DFT results

BeB2C (space group R-3m) / r2SCAN meta-GGA / formation energy: 0.7 eV/atom
lead thiocyanate (Pb(SCN)2) (space group C2/c) / r2SCAN meta-GGA / electronic permittivity: 5.14
Sr3Sc2O5I2 (space group Cmcm) / DD-r2SCANH with spin-orbit coupling / calculated band gap: 6.1 eV
sodium lutetium fluoride (NaLuF4) (space group Cmc2_1) / r2SCAN+rVV10 / net magnetic moment: 0.0 μB/atom
Heusler MgNi2In (space group Fm-3m) / anisotropic Eliashberg theory in r2SCAN / superconducting temperature by anisotropic Eliashberg theory in r2SCAN: 0.0 K
SrMgBiH (space group P3m1) / DFT (PBEsol) / net magnetic moment: 0.0 μB/atom
PdSnS (space group P2_13) / HSE06 hybrid DFT / volume: 19 Å³/atom
Li2SeCl6 (space group P1), gap: HSE06, wavelength: 589, thickness: 500 / r2SCAN+rVV10 / calculated Kane energy of the transition across the least direct gap: 1.27 eV